When MgZr2 in R-3m is calculated with r²SCAN, the λ_dip (reflectance) is 560 nm and the reflectance at the dip is 57 %. When Sc4Rh3Pt in R-3m is calculated with r²SCAN, the λ_dip (reflectance) is 420 nm and the reflectance at the dip is 27 %. We ran r²SCAN on AgAu5Zn6 in Cmmm and found that its λ_dip (reflectance) is 410 nm and its reflectance at the dip is 64 %. We ran r²SCAN on RhPd2In6 in P-3m1 and found that its λ_dip (reflectance) is 480 nm and its reflectance at the dip is 48 %. When Sc4IrCu3 in R-3m is calculated with r²SCAN, the λ_dip (reflectance) is 400 nm and the reflectance at the dip is 32 %. When ordered SrZn2In1.5Ga0.5 in P-4m2 is calculated with r²SCAN, the λ_dip (reflectance) is 490 nm and the reflectance at the dip is 52 %. When Li2PtSb in F-43m is calculated with r²SCAN, the λ_dip (reflectance) is 560 nm and the reflectance at the dip is 10 %. When MnAl2Si in P63/mmc is calculated with r²SCAN, the λ_dip (reflectance) is 540 nm and the reflectance at the dip is 37 %. When Ti3NbAl2C2 in P3m1 is calculated with r²SCAN, the λ_dip (reflectance) is 560 nm and the reflectance at the dip is 42 %. When MgRuZn in Imma is calculated with r²SCAN, the λ_dip (reflectance) is 740 nm and the reflectance at the dip is 51 %. We ran r²SCAN on PtInBi in F-43m and found that its λ_dip (reflectance) is 410 nm and its reflectance at the dip is 50 %. We ran r²SCAN+rVV10 on Fr3Ag2Br7 in I4/mmm and found that its λ_dip (reflectance) is 520 nm and its reflectance at the dip is 1 %. When YPt3Si in I4mm is calculated with r²SCAN, the λ_dip (reflectance) is 570 nm and the reflectance at the dip is 51 %. We ran r²SCAN on Cu2Sb in P4/nmm and found that its λ_dip (reflectance) is 630 nm and its reflectance at the dip is 41 %. We ran r²SCAN on NbRe in Pm-3m and found that its λ_dip (reflectance) is 480 nm and its reflectance at the dip is 51 %. We ran r²SCAN+rVV10 on Ba3Ag2Bi4 in C2/m and found that its λ_dip (reflectance) is 700 nm and its reflectance at the dip is 41 %. When CaNiZnGe2 in I-4m2 is calculated with r²SCAN, the λ_dip (reflectance) is 640 nm and the reflectance at the dip is 36 %. When YRh4Zn3 in P4/mmm is calculated with r²SCAN, the λ_dip (reflectance) is 740 nm and the reflectance at the dip is 47 %. We ran r²SCAN on LaAuZnIn in F-43m and found that its λ_dip (reflectance) is 420 nm and its reflectance at the dip is 41 %. When TiWP2 in P-3m1 is calculated with r²SCAN, the λ_dip (reflectance) is 410 nm and the reflectance at the dip is 46 %. We ran r²SCAN on LaAu in Pnma and found that its λ_dip (reflectance) is 410 nm and its reflectance at the dip is 31 %. When Sr3ScTa2O9 in P-3m1 is calculated with r²SCAN, the λ_dip (reflectance) is 720 nm and the reflectance at the dip is 2 %. When Zr2Ir3Pt3 in Pmmm is calculated with r²SCAN, the λ_dip (reflectance) is 580 nm and the reflectance at the dip is 49 %. When CaPtCuGa2 in P4/nmm is calculated with r²SCAN, the λ_dip (reflectance) is 520 nm and the reflectance at the dip is 61 %.